DFT results

According to r2SCAN with semicore states, an O atom (bonded to 1 In, 1 Ga and 1 Zn at 1.82 to 2.09 Å) in amorphous multicomponent oxide with In, Ga and Zn cations in a mole ratio of 2:2:1 (defect-free, quenched sample 5) (remark: such values missed their lab check; a learned potential made the glass) has a nuclear quadrupole coupling constant C_Q of ¹⁷O of 5.10 MHz.
According to r2SCAN, an O atom (bonded to 2 In, 1 Ga and 1 Zn; 2.98 Å from the defect) at an O vacancy holding one H (charge +1; as H on metal; the missing O was bonded to 1 In, 1 Ga and 1 Zn; nearest metals In at 1.7 Å, Ga at 2.1 Å, Zn at 2.2 Å, Zn at 2.8 Å and Ga at 3.0 Å) in a-InGaZnO4 (cooling rate 3 K/ps) (remark: such values missed their lab check; a learned potential made the glass) has a nuclear quadrupole coupling constant C_Q of ¹⁷O of 3.53 MHz and an electric-field-gradient (EFG) asymmetry η of 0.75.
At the r2SCAN level, an O atom (bonded to 3 In and 1 Ga; 2.97 Å from the defect) at interstitial H (charge -1; as H on metal; nearest metals Ga at 1.9 Å, In at 2.0 Å, Zn at 2.5 Å, In at 3.0 Å and In at 3.1 Å) in amorphous multicomponent oxide with In, Ga and Zn cations in a mole ratio of 2:1:1 (remark: such values missed their lab check; a learned potential made the glass; usually not the lowest form at this charge) shows a nuclear quadrupole coupling constant C_Q of ¹⁷O of 3.43 MHz and an electric-field-gradient (EFG) asymmetry η of 0.55.
At the r2SCAN level, an O atom (bonded to 1 In and 3 Ga at 1.86 to 2.28 Å) in amorphous indium gallium oxide with an atomic In:Ga ratio of 1:5 (defect-free, quenched sample 2) (remark: such values missed their lab check; a learned potential made the glass) shows a nuclear quadrupole coupling constant C_Q of ¹⁷O of -3.14 MHz and an electric-field-gradient (EFG) asymmetry η of 0.78.
At the LAK on r2SCAN geometries level, an O atom (bonded to 2 Ga and 1 Zn; 3.41 Å from the defect) at an O vacancy (charge 0; the missing O was bonded to 2 Ga and 2 Zn; nearest metals Zn at 1.6 Å, Ga at 1.6 Å, Zn at 2.2 Å, Ga at 2.3 Å and Ga at 3.2 Å) in amorphous Ga-Zn oxide (Ga:Zn = 5:1) (remark: such values missed their lab check; a learned potential made the glass) shows a nuclear quadrupole coupling constant C_Q of ¹⁷O of 3.11 MHz.
At the r2SCAN level, an O atom (bonded to 3 In and 1 Ga; to 2 In and 1 Ga without the defect; 3.67 Å from the defect) at interstitial H (charge -1; as H on metal; nearest metals Zn at 1.7 Å, Ga at 1.7 Å, Zn at 2.3 Å, Zn at 2.7 Å and Ga at 3.1 Å) in amorphous In-Ga-Zn oxide (In:Ga:Zn = 4:1:1) (remark: such values missed their lab check; a learned potential made the glass; usually not the lowest form at this charge; the sign means little, as η is near 1) shows a nuclear quadrupole coupling constant C_Q of ¹⁷O of -3.09 MHz and an electric-field-gradient (EFG) asymmetry η of 0.98.
At the LAK on r2SCAN geometries level, an O atom (bonded to 2 In and 1 Ga at 1.80 to 2.24 Å) in amorphous In-Ga-Zn oxide (In:Ga:Zn = 1:3:2) (defect-free, quenched sample 4) (remark: such values missed their lab check; a learned potential made the glass) shows a nuclear quadrupole coupling constant C_Q of ¹⁷O of 5.00 MHz.
At the LAK on r2SCAN geometries level, an O atom (bonded to 1 In and 2 Ga; to 2 In and 1 Ga without the defect; 3.26 Å from the defect) at an O vacancy holding one H (charge +1; as H on metal; the missing O was bonded to 2 In and 1 Ga; nearest metals Ga at 1.6 Å, In at 2.1 Å, In at 2.9 Å, In at 3.1 Å and Ga at 3.2 Å) in amorphous multicomponent oxide with In, Ga and Zn cations in a mole ratio of 4:2:3 (remark: such values missed their lab check; a learned potential made the glass) shows a nuclear quadrupole coupling constant C_Q of ¹⁷O of 4.43 MHz.
According to r2SCAN, an O atom (bonded to 4 Zn; 3.00 Å from the defect) (the higher in coupling of 2 such) at interstitial H (charge -1; as a hydroxyl; nearest metals Zn at 2.3 Å, Zn at 2.3 Å, In at 2.5 Å, Zn at 2.6 Å and Zn at 2.6 Å) in amorphous indium zinc oxide with an atomic In:Zn ratio of 1:5 (remark: such values missed their lab check; a learned potential made the glass; it may ionize in a larger cell; metals trap two of the electrons, and in HSE06 such forms are almost never as stable as charge +1; includes a lasting rearrangement of the glass) has a nuclear quadrupole coupling constant C_Q of ¹⁷O of 2.69 MHz and an electric-field-gradient (EFG) asymmetry η of 0.56.
At the HSE06 on r2SCAN geometries level, an O atom (of a hydroxyl; neighbours Ga at 1.90 Å (which has 4 O), Ga at 1.97 Å (5 O); H at 0.971 Å; 0.97 Å from the defect) at interstitial H (charge +1; as a hydroxyl; nearest metals Ga at 2.4 Å, Ga at 2.4 Å, Zn at 2.4 Å, Ga at 2.7 Å and Zn at 2.8 Å) in amorphous multicomponent oxide with In, Ga and Zn cations in a mole ratio of 1:2:1 (remark: such values missed their lab check; a learned potential made the glass; the sign means little, as η is near 1) shows a nuclear quadrupole coupling constant C_Q of ¹⁷O of -6.40 MHz and an electric-field-gradient (EFG) asymmetry η of 0.95.
According to LAK on r2SCAN geometries, an O atom (bonded to 2 In and 1 Ga; 3.29 Å from the defect) at an O vacancy holding one H (charge -1; as H on metal; the missing O was bonded to 2 In, 1 Ga and 1 Zn; nearest metals Zn at 1.9 Å, In at 2.0 Å, In at 2.5 Å, Ga at 2.6 Å and Zn at 3.2 Å) in amorphous multicomponent oxide with In, Ga and Zn cations in a mole ratio of 2:1:2 (remark: such values missed their lab check; a learned potential made the glass; metals trap two of the electrons, and in HSE06 such forms are almost never as stable as charge +1) has a nuclear quadrupole coupling constant C_Q of ¹⁷O of 3.99 MHz.
At the r2SCAN level, an O atom (bonded to 1 In and 1 Ga; to 1 In and 2 Ga without the defect; 3.39 Å from the defect) at an O vacancy (charge +2; the missing O was bonded to 1 In and 2 Ga; nearest metals In at 1.9 Å, Ga at 2.0 Å, Ga at 2.1 Å, In at 3.3 Å and In at 3.4 Å) in amorphous indium gallium oxide with an atomic In:Ga ratio of 1:2 (remark: such values missed their lab check; a learned potential made the glass; includes a lasting rearrangement of the glass) shows a nuclear quadrupole coupling constant C_Q of ¹⁷O of 5.49 MHz and an electric-field-gradient (EFG) asymmetry η of 0.23.